DFT results

[DD-PBE0 on HSE06 geometries] rutile tin dioxide in P4₂/mnm, Al–N complex (Al_Sn–N_O), charge -1, spin 1/2, about C2v symmetry, nucleus: Sn with 6 O at 2.04 to 2.07 Å, 4.78 Å from the atom with the most spin (remark: the isotropic part lacks core polarization): isotropic component of the tin-119 hyperfine tensor = 31.3 MHz, ¹¹⁹Sn dipolar hyperfine coupling T (A∥ = a_iso + 2T) = 0.79 MHz